Calculated properties

the gas-phase ligand exchange TaF5 + Al(CH3)3 → Ta(CH3)F4 + Al(CH3)2F by ωB97X-D3(BJ) => singlet TS entropy with respect to the isolated reactants (step 2 of 2, 298 K, 1 bar) -180.5 J/(mol K), ΔZPE‡ relative to separated reactants (singlet path, step 2 of 2) 7.4 kJ mol⁻¹
bare wurtzite ZnO(10-10), ordered monolayer of the phosphonic acid C8H19O3P (R-PO(OH)2 → RPO3H* + H*, R = octyl, H* on a surface anion), 3.98 molecules per nm², 2 per cell by rev-vdW-DF2 (remark: a proton has passed between the heads, so the equation gives their average form) => number of gauche defects in the tails 0 per cell, mean number of adsorbate–substrate bonds 1.5 per molecule, mean molecule–substrate oxygen–zinc bond distance 1.93 angstrom
amorphous In-Ga-Zn oxide (In:Ga:Zn = 10:1:1), O atom (bonded to 2 In, 1 Ga and 1 Zn; 3.61 Å from the defect) at interstitial H (charge -1; as H on metal; nearest metals In at 1.9 Å, In at 2.0 Å, Ga at 2.8 Å, Ga at 3.0 Å and In at 3.1 Å) by r2SCAN meta-GGA (remark: such values missed their lab check; a learned potential made the glass; usually not the lowest form at this charge) => oxygen-17 quadrupolar coupling C_Q 2.05 MHz, asymmetry η_Q of the quadrupole coupling tensor 0.76
TiPt8 [I4/mmm] by r2SCAN + spin-orbit coupling + Boltzmann transport (remark: the same calculation in r2SCAN missed its lab check) => a-axis phonon-limited resistivity at 295 K 19.8 μΩ·cm, c-axis phonon-limited resistivity at 295 K 16.0 μΩ·cm, directionally averaged electron-phonon resistivity at 295 K 18.3 μΩ·cm
gaseous RhBr3⁻, quartet, anion of: rhodium tribromide by r2SCAN-D4//ωB97X-D3(BJ) (remark: a ground state's spin is unsure) => change in electronic energy from quartet to doublet 0.13 eV
zinc-blende indium phosphide, Al hopping between interstitial positions, path: the lowest for long-range travel, charge +3 by r2SCAN meta-GGA (remark: it may have changed its form; this method missed its lab check) => lowest migration barrier over all orientations under -2% biaxial strain in the (001) plane 1.509 eV
(0001)-oriented β-Si3N4 covered by NH2 and NH species at respective areal densities of 6.0 and 6.0 per nm², etch step (*N)2ZrF2 + HCl(g) → (*N)ZrClF2 + *NH (HCl breaking the Zr-N back bond; once the site has reacted with 1 HF; Zr in place of the reacting Si atom; the site also has a dative bond to *NH; the site also has a dative bond to *NH2), 1.50 nm² cell by r2SCAN+rVV10 => E_HOMO (slab, before reaction, vs. vacuum) -4.74 eV, energy of the lowest unoccupied state of the initial slab, referenced to vacuum -0.93 eV
pristine Cu(111), reaction HfCp(NMe2)3 → C11H22HfN3* + H* (by C-H scission; HfCp(NMe2)3 = (cyclopentadienyl)tris(dimethylamido)hafnium) at a full inhibitor layer of diethyl sulfide (bound by Et2S → C4H9S* + ½ H2; 2.7 per nm²), 1.48 nm² cell, gas at 10 Pa by transition-state theory on optB88-vdW//r2SCAN+rVV10 (remark: not checked against measurements; an unconfirmed saddle; with estimated vibrations) => Arrhenius activation energy for reaction from the adsorbed state (250 °C) 1.27 eV, log10(k/s⁻¹) from the adsorbed state at 250 °C 0.5, log10 of the fraction of impinging molecules that react at 250 °C -10.6
gas-phase dissociative ionization e⁻ + CuCp(C2Me2) → Cu(C2Me2) + Cp⁺ + 2 e⁻, C2Me2: 2-butyne by ωB97M-V//ωB97X-D3(BJ) (remark: not checked against measurements) => thermochemical threshold at 0 K 11.85 eV
gas-phase reaction PdF2 → PdF + F by PBE0-D3(BJ) (remark: spin-orbit coupling is treated only roughly; a ground state's spin is unsure) => Pd-F bond length to the leaving ligand in the reactant 1.864 angstrom, cumulative Wiberg-Mayer bond order of the leaving ligand to the remaining fragment 0.63, compliance-based force constant of the bond that breaks 384 N/m, atoms-in-molecules (AIM) charge on the leaving ligand in the reactant -0.59 e, electronic dissociation energy to frozen fragments 301 kJ mol⁻¹
cyclo[CH2CH2CH2CHCH](ads) on RuAl(100), Al-terminated by rev-vdW-DF2 (remark: this method missed its lab check on binding energies) => adsorption free energy in the harmonic approximation at 200 °C and 10 Pa 0.28 eV, adsorption free energy in the harmonic approximation at 300 °C and 10 Pa 0.56 eV, adsorption free energy in the harmonic approximation at 400 °C and 10 Pa 0.84 eV
gaseous OsOCl3, name: trichlorooxoosmium by B2GP-PLYP-D3(BJ)//ωB97X-D3(BJ) (remark: not checked against measurements) => VIE 9.25 eV, adiabatic ionization energy 9.09 eV, VEA 2.83 eV, adiabatic electron affinity 3.17 eV, vertical detachment energy (VDE) of the anion 3.25 eV
metal–ferroelectric–metal stack (P4mm PbTiO3 (001) film, TiN (001) electrodes, short-circuited), 16 cation planes thick, ending in TiO2 below and PbO above, rock-salt TiN strained to fit the film, abrupt single-domain model by r2SCAN+rVV10 (remark: not checked against measurements; the electrode is strained by up to 8.1%; sensitive to the k-mesh; carriers spilled into the film in r2SCAN+rVV10, so barriers and fields reflect a pinned band edge, not the interface) => difference in average electron barrier height of the two interfaces (polarization up minus down) 0.08 eV
Ge(100)-p(2×2) (clean, buckled dimers), C atom (bonded to 3 H and C) of intact adsorbed acetic acid, coverage 0.78 per nm² by r2SCAN ΔSCF on r2SCAN+rVV10 geometries (remark: not checked against measurements; less sure, as electrons probably drifted into a level that the hole pulls down) => C 1s binding energy shift relative to C bonded to 3 H and C in gas-phase AcOH -0.43 eV, relaxation contribution to the C 1s chemical shift, referenced to carbon bonded to 3 H and one C in the free AcOH molecule -1.62 eV
glassy InGaZnO4, In atom (neighbours O at 2.04, 2.09, 2.09 and 2.60 Å; nearest metal Ga at 3.20 Å; 1.72 Å from the defect) at an O vacancy (charge +1; the missing O was bonded to 2 In and 1 Ga; nearest metals In at 1.7 Å, Ga at 1.9 Å, In at 2.3 Å, Ga at 3.7 Å and Ga at 3.7 Å) by r2SCAN meta-GGA (remark: a learned potential made the glass; this form is never the stable one in HSE06) => spin-up minus spin-down s-electron count in the atomic PAW sphere 0.034 electrons, p contribution to the atom's net spin in its projector augmented-wave (PAW) sphere 0.053 electrons, d-orbital spin population in the atom's PAW sphere 0.012 electrons
gaseous Ru(chd)⁻, doublet, anion of: (1,3-cyclohexadiene)ruthenium by r2SCAN-D4//ωB97X-D3(BJ) => relative electronic energy of the quartet state (doublet = 0) 0.33 eV
H-covered Si(001)-2×1, with one Ge atom in the nearest like top site that isn't bonded to the site, reaction H* + H* → H2(g) (recombinative desorption) at neighbouring atoms of two dimers in one row (Si-H and Si-H), 2.36 nm² cell by RPBE//r2SCAN+rVV10 (remark: r2SCAN+rVV10 missed its lab check on barriers) => reaction barrier 2.12 eV, reverse reaction barrier relative to the adsorbed product state 0.01 eV, energetic span δE, max(E_j − E_i) with state j after state i, desorption included 2.12 eV
the aqueous cleavage of the Si-N bond of Si(NHSiH3)2(NH2)-NHSiH3 (a cluster model of silicon nitride) by HF2⁻, 3 further explicit waters, etchant at 1 mol/L, associative path by ωB97M-V/SMD//B3LYP-D4 (remark: this method missed its lab check; in ωB97M-V/SMD it lies below a neighboring minimum, so is no barrier from that side) => ΔG(separated reactants → H-transfer TS3) at 25 °C 41.7 kJ mol⁻¹
bare (001) face of tetragonal-phase SrTiO3, terminated by a TiO2 plane, etch step NF3(g) → F (on 1 Ti) + NF2 (on 1 Ti), where the NF2 is held only through its F, with no bond from its N to the surface (NF3 breaking its N-F bond), 1.21 nm² cell by RPBE//r2SCAN+rVV10 (remark: not checked against measurements; a far lower form of the product probably exists) => reaction energy referenced to the separated reactants -0.76 eV
solid Hf(C13H14Si)(NMe2)2 (C13H14Si has SMILES c1c[cH-]c([Si]2(c3cc[cH-]c3)CCC2)c1), molecular crystal, space group P-1, 2 formula units per primitive cell, hypothetical packing copied from the Zr analogue by rev-vdW-DF2 => Hf-N bond length (avg.) 2.077 angstrom, Hf-C bond length (avg.) 2.554 angstrom, shortest intermolecular C···H distance 2.71 angstrom, nearest H–H distance between neighbouring molecules 2.20 angstrom, nearest C–C distance between neighbouring molecules 3.37 angstrom
slab model of the orthorhombic Pca21 HfO2 (101) surface (free-standing, 8 cation layers), polar axis c, with 3 HCl taken up on each face per 36 Å² cell, faces named by its polarization as cut by r2SCAN+rVV10 (remark: not checked against measurements; the film left that phase as it relaxed, and what it became depends on the search) => layer-averaged bond length for cation layer 1 (layer 1 at the positive polar face) 2.231 angstrom, layer-averaged bond length for cation layer 2 (layer 1 at the positive polar face) 2.106 angstrom, layer-averaged bond length for cation layer 3 (layer 1 at the positive polar face) 2.096 angstrom, layer-averaged bond length for cation layer 4 (layer 1 at the positive polar face) 2.098 angstrom, layer-averaged bond length for cation layer 5 (layer 1 at the positive polar face) 2.096 angstrom, layer-averaged bond length for cation layer 6 (layer 1 at the positive polar face) 2.090 angstrom
Al(CH3)I adsorbed on the (110) facet of Al3Ta with Al as the terminating layer by RPBE//rev-vdW-DF2 (remark: the same calculation in rev-vdW-DF2 missed its lab check) => E_f (vs. Al(s), CH4(g), HI(g), H2(g)) -0.83 eV
amorphous SiBCN (hydrogen content 8 at.%, cell composition Si28B24N54C8H10), one CO2 molecule, at one cell's lowest site, centred 2.78 Å from the nearest atom of the undisturbed glass, closest contact O to H 2.41 Å by rev-vdW-DF2 on r2SCAN+rVV10 geometries (remark: not checked against measurements; the glass is a bond-switching model; for the intact gas, which may also react with the glass) => solution energy E_sol (gas-phase reference, negative = bound) -0.53 eV
Chevrel LiMo6S8 by r2SCAN meta-GGA => a (hexagonal axes) 9.344 angstrom, c (hexagonal axes) 10.868 angstrom
V_O in amorphous Ga-Zn-O (Ga:Zn = 1:2 at. ratio), 156-atom sample no. 4 by r2SCAN + transition-state theory (remark: a learned potential made the glass; not checked against measurements) => base-10 logarithm of the defect diffusivity in cm²/s at 100 °C in the +2 charge state -25.3, base-10 logarithm of the defect diffusivity in cm²/s at 200 °C in the +2 charge state -19.7, base-10 logarithm of the defect diffusivity in cm²/s at 300 °C in the +2 charge state -16.1, base-10 logarithm of the defect diffusivity in cm²/s at 400 °C in the +2 charge state -13.6
interstitial O in amorphous In-Ga-Zn-O with an In:Ga:Zn atomic ratio of 2:1:3, at a site where it rests at charge 0 as a peroxide ion, with O bonded to Zn at 1.95 Å, Zn at 1.97 Å, Zn at 2.43 Å, and O bonded to Zn at 1.95 Å, In at 2.22 Å, Fermi level at the conduction band minimum, against ½O2 by r2SCAN meta-GGA (remark: a learned potential made the glass; not checked against measurements, and a related check on crystals missed; one site in one model) => formation energy at charge 0 0.75 eV, formation energy at charge -2 -0.63 eV
wurtzite AlN with Ca on 8.33% of the cation sites and Hf on 8.33% of the cation sites, (0001) film at +3% biaxial strain, one quasi-random Al40Ca4Hf4N48 cell, single domain by r2SCAN meta-GGA (remark: not checked against measurements) => stiffness tensor element c11 290 GPa, stiffness tensor element c12 105 GPa, stiffness tensor element c13 109 GPa, stiffness tensor element c33 220 GPa, stiffness tensor element c44 115 GPa
reaction HCl* → Cl* + H* on Al-terminated θ-CuAl2(001) precovered with 9.6 Cl per nm², 1.46 nm² cell by harmonic transition-state theory on r2SCAN+rVV10//rev-vdW-DF2 (remark: the same calculation in rev-vdW-DF2 missed its lab check on clean surfaces' barriers; the layer has a lower arrangement that the search missed; the surface itself rearranges; may include a further rebuilding of the surface; any barrier to entering the layer is left out) => log₁₀ of the reaction probability per gas-surface collision at 300 °C, without blocking by the layer -3.5
vacuum-separated HfO2 (101) slab containing 6 cation planes and constructed from the tetragonal structure (space group P42/nmc), indexed on a 3.6 × 3.6 × 5.2 Å cell, bare, doped with 2 Sm for Hf and 1 O vacancy per 45 Å² cell, dopants in the outermost cation layer by r2SCAN on r2SCAN+rVV10 geometries (remark: not checked against measurements; the doped film is only metastable) => solution energy (taking up bixbyite Sm2O3 and giving off monoclinic HfO2) -1.049 eV per Sm, ΔE_vac(doped) − ΔE_vac(undoped) with ΔE_vac taken as dopant-side face minus far face -0.22 eV
amorphous SiO2 film surface with an areal OH density of 4.1/nm², reaction Mo(cht)(CO)3 → Mo(cht)(CO)2* + CO (Mo(cht)(CO)3 = tricarbonyl(cycloheptatriene)molybdenum) at a full inhibitor layer of butylphosphonic acid (bound by BuPO3H2 + OH* → PC4H10O3* + H2O; 3.4 per nm²), 1.45 nm² cell, gas at 10 Pa by transition-state theory on ωB97M-V//r2SCAN+rVV10 (remark: not checked against measurements; from a constrained structure, not a true saddle; one patch of a glass that a learned potential made; the slab has a lower form; with estimated vibrations) => log10(k/s⁻¹) from the adsorbed state at 250 °C -17.6
free-standing (100) slab of antipolar orthorhombic (Pbca) Hf0.5Zr0.5O2 with 2 cation layers, indexed on a 10.0 × 5.2 × 5.1 Å cell, Hf and Zr in alternate planes, bare by HSE06 on r2SCAN+rVV10 geometries (remark: not checked against measurements) => E_surf (mean of both faces) 1.67 J m⁻², excess energy over the monoclinic bulk crystal (space group P21/c) 1440.6 meV per cation, polymorph energy of the bulk from which the slab was cut, measured from the monoclinic (P21/c) bulk 55.4 meV per cation, unsigned vacuum potential jump ΔV_vac between opposite faces 0.00 eV
LiCa2Ge3 [Pnnm], r2SCAN structure, axes c < a < b by r2SCAN + spin-orbit coupling + Boltzmann transport with a constant relaxation time (remark: the same calculation in r2SCAN missed its lab check on Hall coefficients for a constant mean free path; so anisotropic that a polycrystal's value can lie far from the mean; numerically unsure, as it hardly conducts in one direction) => ordinary Hall coefficient for B ∥ a and ω_cτ ≪ 1 at 295 K (R_H < 0 for electrons) 4.20 ×10⁻¹⁰ m³/C, ordinary Hall coefficient R_0 at 295 K in a weak field parallel to b (negative for electron-like carriers) 12.9 ×10⁻¹⁰ m³/C, low-field ordinary Hall coeff. (295 K, B ∥ c, n-type negative) 11.7 ×10⁻¹⁰ m³/C, direction-averaged ordinary low-field Hall coefficient R_H at 295 K (negative for electrons) 9.60 ×10⁻¹⁰ m³/C